Crystal & Space group & Case & Method & Result \\
\hline
BaCaLaBiO₆ & No. 2 & - & DFT-r2SCAN & electron effective mass m* 0.66 m₀ \\
ZnTi₅N₆ & No. 12 & - & DFT-r2SCAN & wavelength of the dip in R(λ) 520 nm; R at the reflectance dip 20 % \\
LaY2RhAl3Si2 & Amm2 & - & DFT-r2SCAN & stiffness matrix element C11 188 GPa; stiffness matrix element C12 62.4 GPa; stiffness matrix element C13 69.6 GPa; stiffness matrix element C22 168 GPa; stiffness matrix element C23 45.4 GPa; stiffness matrix element C33 154 GPa \\
Y2RhPd3Ge4 & P-4m2 & - & DFT-r2SCAN & unscreened Drude plasma energy 4.52 eV; smallest eigenvalue of the unscreened plasma frequency tensor 4.11 eV; first (lowest) plasmon energy 15.31 eV; LSPR quality factor −ε′/ε″ (λ = 633 nm) 0.38; percentage of solar radiation absorbed by an opaque slab 41 %; daylight transmission at 10 nm thickness 34 % \\
YCo₂SnC & No. 63 & - & DFT-r2SCAN & enthalpy of formation -0.3 eV atom⁻¹ \\
RhBiP & No. 14 & - & DFT-r2SCAN & mean Bader effective charge Q_B of Rh -0.27 e; mean Bader effective charge Q_B of Bi 0.48 e; mean Bader effective charge Q_B of P -0.21 e \\
Cs₃AuI₂ & No. 71 & - & r2SCAN+rVV10 & splitting of the top two valence bands 0.60 eV \\
Cs₃K₃PbI₈ & No. 166 & - & r2SCAN+rVV10 & Pb 6p PDOS per atom integrated over occupied states 1.6; I 5p PDOS per atom integrated over occupied states 5.6; mean energy of the filled iodine 5p states measured from the valence band edge -0.85 eV \\
Ag₂PdF₆ & No. 136 & - & DFT-r2SCAN & enthalpy of formation -1.4 eV atom⁻¹ \\
Cu₆ZnO₈ & No. 225 & - & DFT-r2SCAN & incompressibility 152 GPa \\
Sr₂ScZn₃Sn₄ & No. 115 & - & DFT-r2SCAN & Sc 3d PDOS per atom integrated over occupied states 1.9; occupied Sc 3d band center relative to the Fermi level -1.76 eV; Zn 3d PDOS per atom integrated over occupied states 10; occupied Zn 3d band center relative to the Fermi level -7.90 eV; Sn 5s PDOS per atom integrated over occupied states 1.7; occupied Sn 5s band center relative to the Fermi level -7.62 eV \\
Ca₂Ni₃GaGe₄ & No. 115 & - & DFT-r2SCAN & enthalpy of formation -0.5 eV atom⁻¹ \\
K₄SnSiSe₆ & No. 1 & Sn-119 Moessbauer spectrometry & r2SCAN+rVV10 & Sn isomer shift relative to CaSnO₃ or SnO₂ 1.49 mm/s; quadrupole splitting ΔE_Q of Sn 1.11 mm/s; EFG V_zz (Sn) -11.9 ×10²¹ V/m²; asymmetry parameter η of the Sn EFG tensor 0.89 \\
K₂NiSe₂ & No. 71 & - & r2SCAN+rVV10 & average volume per atom 25 Å3/atom \\
MnIn₂F₄ & No. 139 & - & r2SCAN+U shifted to the HSE06 gap & lowest photon energy with direct absorption coefficient α_dir ≥ 1 μm⁻¹ 3.21 eV; calculated optical absorption onset relative to E_g 0.10 eV; lowest photon energy with direct absorption coefficient α_dir ≥ 10 μm⁻¹ 3.87 eV; absorption coefficient at 589 nm from direct transitions 0.00 per μm; theoretical maximum power conversion efficiency of a 0.5 μm thick solar cell from direct absorption 2.5 % \\
SrMg₃ & No. 166 & - & DFT-r2SCAN & average volume per atom 30 Å3/atom \\